r²SCAN+DMFT at 600 K with a fixed double counting, paramagnetic, with an assumed rate for phonons gives Mn2Co21B6 (space group Fm-3m) a DMFT resistivity at 600 K of 79 micro-ohm cm and a Seebeck coefficient S of the paramagnetic phase at T = 600 K from DMFT of -5 uV/K.
r²SCAN+DMFT at 600 K with a fixed double counting, paramagnetic, with an assumed rate for phonons gives Na2Co12Si7 (space group P-6) (remark: with mostly assumed scattering) a DMFT resistivity at 600 K of 183 micro-ohm cm and a S (DMFT, 600 K) of -12.6 uV/K.
r²SCAN+DMFT at 600 K with a fixed double counting, paramagnetic, with an assumed rate for phonons gives Heusler Ni2MnGe a DMFT resistivity at 600 K of 89 micro-ohm cm and a Seebeck coefficient S of the paramagnetic phase at T = 600 K from DMFT of 16 uV/K.
r²SCAN+DMFT at 600 K, paramagnetic, with an assumed rate for phonons gives RhAs2O6 (space group P42/mnm) (remark: with mostly assumed scattering) a DMFT resistivity at 600 K of 98 micro-ohm cm and a S (DMFT, 600 K) of -9.6 uV/K.
r²SCAN+DMFT at 600 K with a fixed double counting, paramagnetic, with an assumed rate for phonons gives VFe14Ge (space group Cmmm) a DMFT resistivity at 600 K of 101 micro-ohm cm and a Seebeck coefficient S of the paramagnetic phase at T = 600 K from DMFT of 0.0 uV/K.
r²SCAN+DMFT at 600 K with a fixed double counting, paramagnetic, with an assumed rate for phonons gives GdCo2B2 (space group I4/mmm) (remark: with mostly assumed scattering) a DMFT resistivity at 600 K of 40 micro-ohm cm and a S (DMFT, 600 K) of -10 uV/K.
r²SCAN+DMFT at 600 K with a fixed double counting, paramagnetic, with an assumed rate for phonons predicts that Mn3Co3Ga2 (space group P-4m2) (double counting: fixed, bands: r2scan, kelvin: 600) has a DMFT resistivity at 600 K of 220.3 micro-ohm cm and a Seebeck coefficient S of the paramagnetic phase at T = 600 K from DMFT of -17 uV/K.
r²SCAN+DMFT at 600 K with a fixed double counting, paramagnetic, with an assumed rate for phonons gives Nb6Co16Ge7 (space group Fm-3m) (remark: with mostly assumed scattering) a DMFT resistivity at 600 K of 189 micro-ohm cm and a Seebeck coefficient S of the paramagnetic phase at T = 600 K from DMFT of -17 uV/K.
r²SCAN+DMFT at 600 K with a fixed double counting, paramagnetic, with an assumed rate for phonons gives Cr23C6-type Fe23B6 (space group Fm-3m) a DMFT resistivity at 600 K of 85 micro-ohm cm and a S (DMFT, 600 K) of -1.8 uV/K.
r²SCAN+DMFT at 600 K with a fixed double counting, paramagnetic, with an assumed rate for phonons gives Co2VGa (space group Fm-3m) a DMFT resistivity at 600 K of 151 micro-ohm cm.
r²SCAN+DMFT at 600 K with a fixed double counting, paramagnetic, with an assumed rate for phonons gives Th2Mn2C3 (space group C2/m) (double counting: fixed, bands: r2scan, kelvin: 600) (remark: with mostly assumed scattering) a DMFT resistivity at 600 K of 141 micro-ohm cm and a Seebeck coefficient S of the paramagnetic phase at T = 600 K from DMFT of -12 uV/K.
r²SCAN+DMFT at 600 K with a fixed double counting, paramagnetic, with an assumed rate for phonons predicts that V7Pt (space group Im-3m) (remark: with mostly assumed scattering) has a DMFT resistivity at 600 K of 31 micro-ohm cm and a S (DMFT, 600 K) of -12.7 uV/K.
r²SCAN+DMFT at 600 K with a fixed double counting, paramagnetic, with an assumed rate for phonons gives Mn4Fe3Al (space group Immm) a DMFT resistivity at 600 K of 112 micro-ohm cm and a Seebeck coefficient S of the paramagnetic phase at T = 600 K from DMFT of -2 uV/K.
r²SCAN+DMFT at 600 K, paramagnetic, with an assumed rate for phonons gives Sc5TiN6 (space group C2/m) (remark: with mostly assumed scattering) a DMFT resistivity at 600 K of 47 micro-ohm cm and a S (DMFT, 600 K) of -3.9 uV/K.
r²SCAN+DMFT at 600 K with a fixed double counting, paramagnetic, with an assumed rate for phonons predicts that Zr2Fe2Ni5 (space group C2/m) has a DMFT resistivity at 600 K of 81 micro-ohm cm.
r²SCAN+DMFT at 600 K with a fixed double counting, paramagnetic, with an assumed rate for phonons predicts that Co2VSi (space group Fm-3m) (remark: with mostly assumed scattering) has a DMFT resistivity at 600 K of 88 micro-ohm cm.
r²SCAN+DMFT at 600 K with a fixed double counting, paramagnetic, with an assumed rate for phonons predicts that Mn4Fe2Ga3 (space group P-3m1) has a DMFT resistivity at 600 K of 191 micro-ohm cm and a Seebeck coefficient S of the paramagnetic phase at T = 600 K from DMFT of -3 uV/K.
r²SCAN+DMFT at 600 K, paramagnetic, with an assumed rate for phonons predicts that O3-NaTiO2 (space group R-3m) (remark: with mostly assumed scattering) has a DMFT resistivity at 600 K of 98 micro-ohm cm.
r²SCAN+DMFT at 600 K with a fixed double counting, paramagnetic, with an assumed rate for phonons predicts that Co2MnAl (space group Fm-3m) has a DMFT resistivity at 600 K of 178 micro-ohm cm and a Seebeck coefficient S of the paramagnetic phase at T = 600 K from DMFT of 7 uV/K.
r²SCAN+DMFT at 600 K with a fixed double counting, paramagnetic, with an assumed rate for phonons predicts that TiFe7 (space group Im-3m) has a DMFT resistivity at 600 K of 83 micro-ohm cm and a Seebeck coefficient S of the paramagnetic phase at T = 600 K from DMFT of 4 uV/K.
r²SCAN+DMFT at 600 K with a fixed double counting, paramagnetic, with an assumed rate for phonons gives MnCoGa (space group P-3m1) (double counting: fixed, bands: r2scan, kelvin: 600) a DMFT resistivity at 600 K of 179 micro-ohm cm and a S (DMFT, 600 K) of -8.3 uV/K.
r²SCAN+DMFT at 600 K with a fixed double counting, paramagnetic, with an assumed rate for phonons predicts that Fe8Ni (space group I4/mmm) has a DMFT resistivity at 600 K of 69 micro-ohm cm and a S (DMFT, 600 K) of 0.0 uV/K.
r²SCAN+DMFT at 600 K with a fixed double counting, paramagnetic, with an assumed rate for phonons gives Co3Pt5 (space group Cmmm) a DMFT resistivity at 600 K of 33 micro-ohm cm.
r²SCAN+DMFT at 600 K with a fixed double counting, paramagnetic, with an assumed rate for phonons predicts that Co2FeGa (space group Fm-3m) has a DMFT resistivity at 600 K of 201 micro-ohm cm and a Seebeck coefficient S of the paramagnetic phase at T = 600 K from DMFT of -18 uV/K.
r²SCAN+DMFT at 600 K with a fixed double counting, paramagnetic, with an assumed rate for phonons gives Mn2AlC (space group P63/mmc) a DMFT resistivity at 600 K of 183 micro-ohm cm.
r²SCAN+DMFT at 600 K with a fixed double counting, paramagnetic, with an assumed rate for phonons predicts that Fe8Co2Si (space group C2/m) has a DMFT resistivity at 600 K of 99 micro-ohm cm and a S (DMFT, 600 K) of -1.1 uV/K.
r²SCAN+DMFT at 600 K with a fixed double counting, paramagnetic, with an assumed rate for phonons predicts that CsCr2Se4 (space group P2/m) has a DMFT resistivity at 600 K of 389 micro-ohm cm.
r²SCAN+DMFT at 600 K with a fixed double counting, paramagnetic, with an assumed rate for phonons predicts that ScCoSn (space group Pnma) (remark: with mostly assumed scattering) has a DMFT resistivity at 600 K of 162 micro-ohm cm and a S (DMFT, 600 K) of 3.5 uV/K.
r²SCAN+DMFT at 600 K with a fixed double counting, paramagnetic, with an assumed rate for phonons predicts that HfCoGa (space group P-62m) (remark: with mostly assumed scattering) has a DMFT resistivity at 600 K of 83 micro-ohm cm and a Seebeck coefficient S of the paramagnetic phase at T = 600 K from DMFT of -12 uV/K.
r²SCAN+DMFT at 600 K with a fixed double counting, paramagnetic, with an assumed rate for phonons gives full-Heusler Pd2MnGe a DMFT resistivity at 600 K of 73 micro-ohm cm and a S (DMFT, 600 K) of 23 uV/K.
r²SCAN+DMFT at 600 K with a fixed double counting, paramagnetic, with an assumed rate for phonons predicts that Mn3Co4Ge (space group I4/mmm) has a DMFT resistivity at 600 K of 173 micro-ohm cm and a Seebeck coefficient S of the paramagnetic phase at T = 600 K from DMFT of 10 uV/K.
r²SCAN+DMFT at 600 K with a fixed double counting, paramagnetic, with an assumed rate for phonons predicts that Fe3GaAl (space group R-3m) has a DMFT resistivity at 600 K of 140 micro-ohm cm.